Task: estimate the SevenNet-l3i5 (machine-learned potential) result for intermetallic HfCuGa (P-6m2).
Answer: bulk modulus 131 GPa

Task: estimate the HSE result for tungsten phosphide (W$_2$P$_3$) (P-6m2).
Answer: bulk modulus 205 GPa

Task: estimate the GGA-PBEsol result for gold aluminum selenide (AuAlSe$_2$) (P4$_2$/m).
Answer: bulk modulus 14 GPa

Q: What does EAM (force field) give for intermetallic Zr$_8$Co$_2$FeNi (P422) (remark: doubtful: it relaxed to a cell whose proportions differ from the given one's by over 8%)?
A: The bulk modulus is 128 GPa.

Task: estimate the HSE result for yttrium scandium oxide (Y$_3$ScO) (Pm-3m).
Answer: bulk modulus 66 GPa

Q: What does SevenNet-l3i5 (machine-learned potential) give for SrOs2O6 (P-31m)?
A: The bulk modulus is 82 GPa.

Task: estimate the PET-OMAD-S (machine-learned potential) result for intermetallic CaRuGa$_2$ (P4/mmm).
Answer: bulk modulus 90 GPa

Q: What does GGA-PBEsol give for intermetallic AgNi$_5$ (Pmmm)?
A: The bulk modulus is 195 GPa.

Q: What does SevenNet-l3i5 (machine-learned potential) give for zirconium tantalum carbide (ZrTa$_3$C$_4$) (I4/mmm)?
A: The bulk modulus is 298 GPa.

Task: estimate the GGA-PBEsol result for calcium platinum tungsten oxide (CaPtWO$_6$) (P312).
Answer: bulk modulus 107 GPa

Task: estimate the GGA-PBEsol result for PdAs2 (Pa-3).
Answer: bulk modulus 130 GPa

Q: What does PET-OMat-S (machine-learned potential) give for Hg$_3$ZnSTe$_3$ (Amm2)?
A: The bulk modulus is 38 GPa.